DFT results

crystal & symmetry & case & theory & remark & result \\
\hline
CoPt$_{7}$ & Fm$\bar{3}$m & -2% biaxial strain in the (001) plane & HSE06 & doubtful & energy relative to the unstrained cell 11.31 meV/atom; mean in-plane stress, positive in tension -6.567 GPa \\
Ge$_{10}$SiC & Cm & at 4 GPa & r2SCAN & - & lattice constant a 14.19 Å; lattice constant b 3.795 Å; lattice constant c 9.116 Å; density 5.400 g/cm³; mean distance to the nearest neighbour 2.259 Å; shortest distance from C to its first shell of neighbours 2.038 Å \\
Sr$_{4}$N$_{2}$BrI & R$\bar{3}$m & - & MACE-MPA-0 (machine-learned potential) & - & volume 26 Å³/atom \\
C$_{12}$H$_{12}$N$_{2}$Se$_{2}$ & P$\bar{1}$ & at 3 GPa & PET-OMAD-S+D3(BJ) (machine-learned potential) & - & volume 9 Å³/atom \\